Computed values

Sb substituting for Cu at the Σ9 (221)[1-10] symmetric tilt grain boundary in fcc Cu, one Sb atom per 0.39 nm² of boundary, pulled along its normal at 0 K with the lateral lattice held, 80-site bicrystal 5.1 Å across at its narrowest with boundaries 12 Å apart by RPBE (remark: not checked against measurements) → theoretical tensile strength change compared with the solute-free boundary -14.8 %